* clean copper (111) surface, inhibitor layer of acetic acid (bound by AcOH → C2H3O2* + ½ H2), A = 1.48 nm² per cell: RPBE//r²SCAN+rVV10 (remark: r2SCAN+rVV10 missed its lab check on layers' densities and losses) reaction energy per molecule for raising the grafting density from 0 to 0.7 nm⁻² 0.19 eV, reaction energy per molecule for raising the grafting density from 0.7 to 1.3 nm⁻² 0.25 eV, reaction energy per molecule for raising the grafting density from 1.3 to 2 nm⁻² 0.33 eV, reaction energy per molecule for raising the grafting density from 2 to 2.7 nm⁻² 0.27 eV, reaction energy per molecule for raising the grafting density from 2.7 to 4 nm⁻² 0.38 eV, reaction energy per molecule for raising the grafting density from 4 to 4.7 nm⁻² 0.43 eV